BCaCo₃Cu (space group P6/mmm, no. 191), +0.75% (0001) biaxial strain; DFT-PBEsol; net moment 0.41 μB per atom
sodium manganese dioxide (NaMnO₂) (space group P1̄, no. 2), constrained to the AgMnO₂ lattice; LDA+U; net moment 0.00 μB per atom
K2OsBr6 (space group Fm-3m), -1% uniaxial strain along [111]; DFT-HSE06; net moment 0.22 μB per atom
HfSSe₅V₂ (space group P3m1, no. 156); r2SCAN+D3(BJ); net moment 0.24 μB per atom
CoFeSi (space group P3m1, no. 156); MGGAC; net moment 1.00 μB per atom
Cd₄MnPd₅ (space group P4/mmm, no. 123), ↑↓↑↓ spin stacking of (110) planes; DFT-HSE06; net moment 0.00 μB per atom
CrPPt₅ (space group P4/mmm, no. 123), ↑↓↑↓ spin stacking of (110) planes; DFT-r2SCAN; net moment 0.00 μB per atom
Fe₄NiPd₃ (space group I4/mmm, no. 139), +1.6% (001) biaxial strain; vdW-DF-cx; net moment 1.64 μB per atom
Al₂MnV (space group P4/mmm, no. 123), +3% (001) biaxial strain, out-of-plane dimension fixed; DFT-r2SCAN; net moment 0.85 μB per atom
GdI₃O₉ (space group P2₁/c, no. 14); PBEsol+SOC; net moment 0.54 μB per atom
Mg5MnPt6 (space group Immm); HSE12 (remark: not the ground state); net moment 0.40 μB per atom
CoRuTa₂ (space group P4/mmm, no. 123), external pressure of 12 GPa; WC; net moment 0.00 μB per atom
GaMn₃ (space group Pmm2, no. 25), external pressure of 4 GPa; BEEF-vdW; net moment 2.25 μB per atom [measured: GaMn3 (tetragonal D0_22, I4/mmm) at ambient pressure: saturation moment per atom 0.25 μB (approximate value)]
BaMn₂PSb (space group I4mm, no. 107), ↑↓↑↓ spin stacking of (110) planes; PBEsol+SOC; net moment 0.39 μB per atom
CrHf₂Ni (space group P4/mmm, no. 123); DFT-PBEsol; net moment 0.13 μB per atom
Fe₂MgPd₉ (space group I4/mmm, no. 139); DFT-r2SCAN; net moment 0.76 μB per atom
AlCo₂GaMn₂Ti₂ (space group P4̄m2, no. 115); DFT-r2SCAN (remark: doubtful); net moment 1.07 μB per atom
Ni₈Zn (space group I4/mmm, no. 139), uniaxial strain ε = +1% along [110]; SOGGA; net moment 0.41 μB per atom
NaCrS2 (space group P-3m1), on the lattice of NaRhS2; r2SCAN+SOC; net moment 0.75 μB per atom
Co2Ru2GeSi (space group P4mm); DFT-r2SCAN; net moment 0.77 μB per atom
W2CrMn (space group Fm-3m), on the lattice of Nb2CrMn; WC; net moment 0.00 μB per atom
FePt2 (space group I41/amd), spins alternating (110) planes; rMS-RPBEl; net moment 0.00 μB per atom
Au₄CoRu₄ (space group I4/mmm, no. 139); LDA (VWN); net moment 0.31 μB per atom
wolframite-type nickel molybdate, external pressure of 5 GPa; DFT-r2SCAN; net moment 0.33 μB per atom